compound  symmetry  method  remark  formation energy [eV/atom]  observed
CdZn2S2Te  #156  PET-OMAD-S (machine-learned potential)  -  -0.57  -
ordered Nb0.75Ta0.25N  #187  PET-OMat-S (machine-learned potential)  -  -1.08  -
TaWGe  #156  PET-MAD-S 1.6 (machine-learned potential)  -  0.25  -
TiWRuAl  #216  GGA-PBEsol  -  -0.16  -
A15 Nb3Os  #223  GGA-PBE  -  -0.27  -
RhAl3  #221  PET-OMAD-S (machine-learned potential)  -  -0.49  -
wurtzite BeO  P63mc  TPSS  -  -2.82  formation enthalpy = -598.7 kJ/mol, or -3.1027 eV/atom (bromellite, 298 K)
Ti2CN  #160  GGA-PBE  -  -0.91  -
B2NP  #26  PET-OMat-S (machine-learned potential)  -  -0.40  -
Ti3Pt  #223  PET-OMAD-S (machine-learned potential)  -  -0.68  -
TaHfWC3  #107  GGA-PBEsol  -  -0.52  -
InBPSb  #156  PET-MAD-S 1.6 (machine-learned potential)  -  0.03  -
TiMoN2  P-6m2  r²SCAN  -  -1.17  -
WSiC2  #156  RPBE  doubtful: it includes the strain energy of another functional's geometry  0.29  -
Zr3TaC4  #221  PET-OMAD-S (machine-learned potential)  -  -0.91  -
YAlN2  #156  GGA-PBEsol  -  -1.33  -